First-principles data

As measured, Y2O3 (Ia-3) has an electron affinity of 1.84 eV. Calculations on the (0001) surface of Y2O3 (space group R-3c) (7.6 Å film) with HSE06@PBE yield an electron affinity χ of 1.09 eV. Calculations on a sheet of In3GaSe4 (space group Pm) (2 layers) with r2SCAN+D3(BJ) (remark: doubtful) yield an electron affinity χ of 4.50 eV. With HSE06@PBE, we obtain for the (010) surface of monoclinic InGa4P5 (space group Cm) (7.8 Å thick film) a computed minimum vertical band gap of 2.194 eV. Calculations on rhombohedral Li2TaNbO6 (space group R3) with MACE-MPA-0 (machine-learned potential) yield a mixing enthalpy with respect to R3c LiNbO3 and R3c LiTaO3 of -5.426 meV/atom. Calculations on trigonal W2Cr2PN3 (space group P3m1) with PET-OMat-S (machine-learned potential) yield a Hill-averaged shear modulus G_H of 160.9 GPa, an isotropic Young's modulus in the Voigt–Reuss–Hill (VRH) scheme of 393.5 GPa, a C11 of 411.8 GPa, a C12 of 99.06 GPa, a C13 of 142.1 GPa and a C33 of 580.6 GPa. As measured, LiFeP (P4/nmm) has a = 3.692, c = 6.031 Å (anti-PbFCl structure). Calculations on LiFeP (space group P4/nmm) with PBEsol yield a lattice parameter a of 3.660 angstrom and a cell parameter along the c axis of 5.867 angstrom. With TPSS, we obtain for an indium dopant on a cadmium site (site 2 of 2) in trigonal CdZn2O3 (space group P3m1) (on 1 of 6 sublattice sites) (remark: doubtful: it includes the strain energy of another functional's geometry) a ΔE_sub of -1.33 eV. With r2SCAN+SOC, we obtain for a neutral palladium monovacancy in ThCr2Si2-type BaPd2As2 (relative to the pure elements, supercell of 25 atoms) (remark: doubtful: it includes the strain energy of another functional's geometry) a defect formation energy of 0.79 eV. Calculations on the (100) surface of orthorhombic WMnCo2P2 (space group Pmn21) (5.3 Å thick film) with PBEsol yield an E_surf of 2.64 J m-2. Calculations on As substituting for Te in a sheet of MoTe2 (7.14% As) with HSE06 (remark: doubtful) yield a net spin magnetic moment per cell of 1 Bohr magnetons. Calculations on the (110) surface of γ-MgAgSb (11.4 Å thick film) with PBE+D3(BJ) yield an electron work function of 4.22 eV. With PET-OMat-S (machine-learned potential), we obtain for an arsenic dopant on a carbon site (site 5 of 6) in trigonal TaSiC2 (space group P3m1) (on 1 of 18 sublattice sites) a ΔE_sub of 1.01 eV. Calculations on a zinc dopant on a tin site (site 2 of 2) in orthorhombic AgCu2Sn (space group Pmm2) (with 25% zinc) with PBEsol yield an average DOS within approximately ±0.4 eV of the Fermi level of 0.283 states/eV per atom. Calculations on SnTi2O6 (space group C2) with PBE yield a heat of formation of -2.43 eV per atom. With optB88-vdW, we obtain for triclinic Be10ZnCdO12 (space group P1) (remark: doubtful: the cell isn't fully relaxed) an electron band mass of 0.58 m_0. With PBEsol, we obtain for triclinic Si2AsP3O14 (space group P1) a mean bond length at the As site for 4-fold coordination of 1.689 angstrom. With PBEsol, we obtain for trigonal SrZn2Sb2 (space group P-3m1) (remark: doubtful) an average DOS within approximately ±0.2 eV of the Fermi level of 0.043 states/eV per atom. With WC, we obtain for the (010) surface of Cd2Hg3ZnTe6 (space group Cm) (20.2 Å film) (remark: doubtful: it includes the strain energy of another functional's geometry) an E_surf of 0.25 J m-2. With RPBE, we obtain for monoclinic Y2Lu2O3S3 (space group Pm) (remark: doubtful: it includes the strain energy of another functional's geometry) a heat of formation of -2.69 eV per atom. Calculations on a neutral H interstitial in AlB2-type HfB2 (space group P6/mmm) (24-atom cell, Hf-rich) with MACE-MPA-0 (machine-learned potential) yield a defect formation energy of 0.93 eV. Calculations on the (110) surface of half-Heusler TiPtGe (space group F-43m) (10.5 Å thick film) with PBEsol yield an IP of 4.34 eV. With PBEsol, we obtain for rhombohedral SrHfNi2Sb2 (space group R3m) an average DOS within approximately ±0.4 eV of the Fermi level of 0.240 states/eV per atom. Calculations on cubic LiMg7 (space group Im-3m) with MEAM (force field) yield a Hill-averaged shear modulus G_H of 17.70 GPa, an isotropic Young's modulus in the Voigt–Reuss–Hill (VRH) scheme of 45.23 GPa, a C11 of 43.79 GPa, a C12 of 29.01 GPa, a C44 of 31.34 GPa and a maximum phonon frequency at Γ (simulation cell) of 272.1 cm⁻¹. Calculations on the (110) surface of tetragonal TiCo2Al (space group P4/mmm) (8.3 Å thick film) with vdW-DF-cx (remark: doubtful: it includes the strain energy of another functional's geometry) yield an E_surf of 2.25 J m-2.